Computed values

rhombohedral HgSnBi2 [R-3m] was studied in r²SCAN+rVV10, where its energy of the chalcopyrite polymorph relative to this structure equals 46 meV/atom.

rhombohedral HgAuTe2 [R-3m] (type: chalcopyrite) was studied in r²SCAN, where its energy of the chalcopyrite polymorph relative to this structure equals -27 meV/atom.